First-principles data

| Formula | Symmetry | System | Theory | Remark | Result |
|---|---|---|---|---|---|
| ZrAl2Sn | Pmm2, no. 25 | +2% uniaxial strain along [100], other dimensions held | PBE | doubtful | mean Fermi velocity 4.693 10⁵ m/s |
| Ta5CrC6 | Cmmm, no. 65 | - | MACE-MPA-0 (machine-learned potential) | without LO-TO splitting | top optical phonon 642 cm⁻¹ |
| SnSe | - | isolated sheet | PET-OMat-S (machine-learned potential) | without LO-TO splitting | top optical phonon 195 cm⁻¹ |
| InGa4AlN6 | P3m1, no. 156 | - | GFN1-xTB (tight binding) | - | bulk modulus 94 GPa |
| Rb2NiF6 | Fm-3m, no. 225 | - | HSE06 | - | calculated band gap 4.2 eV |
| MoOS | P4/nmm, no. 129 | - | LDA | doubtful: it relaxed to a cell whose proportions differ from the given one's by over 8% | volume 13 Å³ per atom |
| Co3NiSi8 | Cmmm, no. 65 | -0.5% biaxial strain in the (001) plane | LDA | - | longest distance from Co to its first shell of neighbours 2.290 Å; strain normal to the (001) plane 0.447 % |
| RhCo | Imma | - | PBEsol | - | density 11.08 g/cm³; mean distance to the nearest neighbour 2.560 Å; lattice constant a 5.165 Å; lattice constant b 7.335 Å; lattice constant c 5.119 Å |